Ba$_{2}$FeO$_{6}$Re (P6$_{3}$mc), transition: Curie by PBE linear response, Monte Carlo → Curie temperature by linear response 591 K [lab value: BaFe0.5Re0.5O3 (alloy): Curie temperature 316 K]
Fe$_{4}$HfSc (F$\bar{4}$3m), transition: Curie by PBE linear response, Monte Carlo → Curie temperature by linear response 849 K
CrSbS$_{3}$ (chromium antimony trisulfide) (Pnma), transition: Curie by PBE linear response, Monte Carlo → Curie temperature by linear response 69 K
MnNiS$_{2}$ (P$\bar{3}$m1), transition: Curie by r2SCAN linear response, Monte Carlo → Curie temperature by linear response 594 K